PBE gives inverse Heusler Mn$_{2}$CoGa [F$\bar{4}$3m] a ρ of 8.26 g cm⁻³, an energy relative to competing phases of -1 meV/atom, an E$_{coh}$ of 4.01 eV atom⁻¹ and a density of states at the Fermi level of 0.30 per eV per atom. r2SCAN gives orthorhombic CaRe$_{2}$O$_{7}$ [Cmc2$_{1}$] an enthalpy of formation of -2.03 eV atom⁻¹.